{"compound": "Zn cluster with 2 atoms on Co(0001)", "system": "most stable isomer not lying flat on the surface", "method": "RPBE", "shortest Zn-Zn distance within the cluster [Å]": 2.64, "shortest distance to a surface Co atom [Å]": 2.51, "net Bader charge on the cluster [e]": 0.24, "net Hirshfeld spin moment on the cluster [μB]": 0.0, "adhesion energy against the free cluster frozen in this shape (positive if bound) [eV]": 1.37}